- Sc2Se2S (space group Fddd, No. 70): r2SCAN+rVV10 mean surface energy of the equilibrium shape 0.66 J/m², share of the equilibrium shape on its main form of face 40 %, flatness of the equilibrium shape 1.11, elongation of the equilibrium shape 1.05, sphericity of the equilibrium shape 0.87, formation energy of a 5 nm particle -1.922 eV per atom
- Cs2TlBiS3 (space group Pnma, No. 62): r2SCAN+rVV10 mean surface energy of the equilibrium shape 0.23 J/m², flatness of the equilibrium shape 1.05, elongation of the equilibrium shape 1.02, sphericity of the equilibrium shape 0.96, formation energy of a 5 nm particle -0.790 eV per atom
- CsTi11Bi3 (space group P-3m1): r2SCAN+rVV10 mean surface energy of the equilibrium shape 0.41 J/m², share of the equilibrium shape on its main form of face 81 %, flatness of the equilibrium shape 7.53, elongation of the equilibrium shape 1, sphericity of the equilibrium shape 0.51, formation energy of a 5 nm particle -0.038 eV per atom
- TaSe2 (space group Pmma, No. 51): r2SCAN+D4 mean surface energy of the equilibrium shape 0.28 J/m², share of the equilibrium shape on its main form of face 51 %, flatness of the equilibrium shape 1.62, elongation of the equilibrium shape 2.22, sphericity of the equilibrium shape 0.73, formation energy of a 5 nm particle -0.828 eV per atom
- Sr7Pt4Ag2Sb6Cl2 (space group R-3m, No. 166): r2SCAN+rVV10 mean surface energy of the equilibrium shape 0.42 J/m², share of the equilibrium shape on its main form of face 68 %, flatness of the equilibrium shape 3.93, elongation of the equilibrium shape 1, sphericity of the equilibrium shape 0.66, formation energy of a 5 nm particle -1.117 eV per atom
- Tl3Si26 (space group R3m): r2SCAN+rVV10 (remark: with most of the surface rearranged) mean surface energy of the equilibrium shape 0.74 J/m², share of the equilibrium shape on its main form of face 66 %, flatness of the equilibrium shape 3.75
- rutile-type OsO2, face: (0 0 1): r²SCAN mean surface energy of the equilibrium shape 1.70 J/m², share of the equilibrium shape on its main form of face 33 %, flatness of the equilibrium shape 1.05, elongation of the equilibrium shape 1, sphericity of the equilibrium shape 0.95, formation energy of a 5 nm particle -0.906 eV per atom
- Mn5Ge4O18 (space group C2/m, No. 12): r²SCAN mean surface energy of the equilibrium shape 0.74 J/m², share of the equilibrium shape on its main form of face 40 %, flatness of the equilibrium shape 1.12, elongation of the equilibrium shape 2.03, sphericity of the equilibrium shape 0.80, formation energy of a 5 nm particle -1.794 eV per atom
- Bi2NiO4 (space group P21/c, No. 14): r2SCAN+rVV10 mean surface energy of the equilibrium shape 0.70 J/m², share of the equilibrium shape on its main form of face 57 %, flatness of the equilibrium shape 1, elongation of the equilibrium shape 1.32, sphericity of the equilibrium shape 0.89, formation energy of a 5 nm particle -1.181 eV per atom
- RbMo5O8 (space group C2/m, No. 12): r2SCAN+U mean surface energy of the equilibrium shape 1.11 J/m², share of the equilibrium shape on its main form of face 34 %
- ZrRu3C (space group Pm-3m, No. 221): r²SCAN mean surface energy of the equilibrium shape 2.71 J/m², share of the equilibrium shape on its main form of face 36 %, flatness of the equilibrium shape 1, elongation of the equilibrium shape 1, sphericity of the equilibrium shape 0.96, formation energy of a 5 nm particle -0.086 eV per atom
- Rh2(TeO3)3 (space group P63/m, No. 176): r²SCAN mean surface energy of the equilibrium shape 0.62 J/m², share of the equilibrium shape on its main form of face 45 %, flatness of the equilibrium shape 1, elongation of the equilibrium shape 1.22, sphericity of the equilibrium shape 0.94, formation energy of a 5 nm particle -0.882 eV per atom
- Mg2Zr2N (space group P-3m1, No. 164): r²SCAN mean surface energy of the equilibrium shape 1.16 J/m², share of the equilibrium shape on its main form of face 37 %, flatness of the equilibrium shape 1.61, elongation of the equilibrium shape 1, sphericity of the equilibrium shape 0.88, formation energy of a 5 nm particle -0.615 eV per atom
- Ca3La2Ni7 (space group P-3m1, No. 164): r2SCAN+rVV10 mean surface energy of the equilibrium shape 0.85 J/m², share of the equilibrium shape on its main form of face 52 %, flatness of the equilibrium shape 2.48, elongation of the equilibrium shape 1, sphericity of the equilibrium shape 0.81, formation energy of a 5 nm particle 0.020 eV per atom
- Mn2Fe3Sb4 (space group P42/m, No. 84): r²SCAN mean surface energy of the equilibrium shape 0.39 J/m², share of the equilibrium shape on its main form of face 72 %, flatness of the equilibrium shape 1, elongation of the equilibrium shape 1.7, sphericity of the equilibrium shape 0.83, formation energy of a 5 nm particle 0.086 eV per atom
- KBa2HfTaO7 (space group P4/nmm, No. 129): r²SCAN mean surface energy of the equilibrium shape 0.50 J/m², share of the equilibrium shape on its main form of face 65 %, flatness of the equilibrium shape 3.63, elongation of the equilibrium shape 1, sphericity of the equilibrium shape 0.69, formation energy of a 5 nm particle -3.163 eV per atom
- ZnTa27WSi8N40 (space group P3m1, No. 156): r²SCAN (remark: with most of the surface rearranged) mean surface energy of the equilibrium shape 0.20 J/m², share of the equilibrium shape on its main form of face 95 %, flatness of the equilibrium shape 34.72, elongation of the equilibrium shape 1, sphericity of the equilibrium shape 0.21
- Na2Si7As6 (space group C2/m, No. 12): r2SCAN+rVV10 mean surface energy of the equilibrium shape 0.42 J/m², share of the equilibrium shape on its main form of face 49 %, flatness of the equilibrium shape 1.5, elongation of the equilibrium shape 2.47, sphericity of the equilibrium shape 0.73, formation energy of a 5 nm particle -0.126 eV per atom
- AcPd5Si (space group P4/mmm, No. 123): r²SCAN mean surface energy of the equilibrium shape 1.18 J/m², share of the equilibrium shape on its main form of face 23 %, flatness of the equilibrium shape 1, elongation of the equilibrium shape 1.08, sphericity of the equilibrium shape 0.97, formation energy of a 5 nm particle -0.525 eV per atom
- Ti33N38 (space group P4/mmm, No. 123): r²SCAN mean surface energy of the equilibrium shape 0.32 J/m², share of the equilibrium shape on its main form of face 83 %, flatness of the equilibrium shape 10.09, elongation of the equilibrium shape 1, sphericity of the equilibrium shape 0.43
- ZnInI3 (space group P42/nmc, No. 137): r2SCAN+rVV10 (remark: with most of the surface rearranged) mean surface energy of the equilibrium shape 0.18 J/m², flatness of the equilibrium shape 1.48, elongation of the equilibrium shape 1, sphericity of the equilibrium shape 0.90, formation energy of a 5 nm particle -0.519 eV per atom
- Ba2LaC10O3 (space group Pmm2, No. 25): r²SCAN mean surface energy of the equilibrium shape 0.60 J/m², share of the equilibrium shape on its main form of face 73 %, flatness of the equilibrium shape 7.2, elongation of the equilibrium shape 1.12, sphericity of the equilibrium shape 0.52, formation energy of a 5 nm particle -0.996 eV per atom
- Fe4BSb2 (space group I4/mcm, No. 140): r²SCAN mean surface energy of the equilibrium shape 0.46 J/m², share of the equilibrium shape on its main form of face 83 %, flatness of the equilibrium shape 1, elongation of the equilibrium shape 2.69, sphericity of the equilibrium shape 0.74, formation energy of a 5 nm particle 0.095 eV per atom
- LaF3 (space group Pnma): r²SCAN mean surface energy of the equilibrium shape 0.64 J/m², share of the equilibrium shape on its main form of face 37 %, flatness of the equilibrium shape 1.06, elongation of the equilibrium shape 1.02, formation energy of a 5 nm particle -4.420 eV per atom
- Tl2ZnB2O5 (space group C2, No. 5): r²SCAN mean surface energy of the equilibrium shape 0.24 J/m², share of the equilibrium shape on its main form of face 61 %
- LiY2I3 (space group I4/mmm), face: (0 0 1): r2SCAN+rVV10 mean surface energy of the equilibrium shape 0.29 J/m², share of the equilibrium shape on its main form of face 57 %, flatness of the equilibrium shape 2.93, elongation of the equilibrium shape 1, formation energy of a 5 nm particle -1.041 eV per atom, share of the equilibrium shape on {001} 57 %
- FeB-type MnB (space group Pnma): r²SCAN mean surface energy of the equilibrium shape 2.75 J/m², share of the equilibrium shape on its main form of face 30 %, flatness of the equilibrium shape 1.05, elongation of the equilibrium shape 1.05, sphericity of the equilibrium shape 0.94, formation energy of a 5 nm particle -0.285 eV per atom
- Zr4Si5Se (space group Cmcm, No. 63): r²SCAN mean surface energy of the equilibrium shape 0.62 J/m², share of the equilibrium shape on its main form of face 73 %, flatness of the equilibrium shape 5.33, elongation of the equilibrium shape 1.03, sphericity of the equilibrium shape 0.60, formation energy of a 5 nm particle -0.801 eV per atom
- K3GaCrN4 (space group Pnna, No. 52): r²SCAN mean surface energy of the equilibrium shape 0.59 J/m², share of the equilibrium shape on its main form of face 35 %, flatness of the equilibrium shape 1.08, sphericity of the equilibrium shape 0.86, formation energy of a 5 nm particle -0.311 eV per atom
- KScIr5Ge2 (space group P4/mmm, No. 123): r²SCAN mean surface energy of the equilibrium shape 0.81 J/m², share of the equilibrium shape on its main form of face 64 %, flatness of the equilibrium shape 3.71, elongation of the equilibrium shape 1, sphericity of the equilibrium shape 0.71, formation energy of a 5 nm particle -0.271 eV per atom
- KSr2HfTi2ON5 (space group P4/nmm, No. 129): r²SCAN mean surface energy of the equilibrium shape 0.58 J/m², share of the equilibrium shape on its main form of face 69 %, flatness of the equilibrium shape 4.11, elongation of the equilibrium shape 1, sphericity of the equilibrium shape 0.65, formation energy of a 5 nm particle -1.699 eV per atom
- Bi2O3 (space group Pa-3, No. 205): r²SCAN mean surface energy of the equilibrium shape 0.24 J/m², flatness of the equilibrium shape 1, elongation of the equilibrium shape 1, sphericity of the equilibrium shape 0.93, formation energy of a 5 nm particle -1.220 eV per atom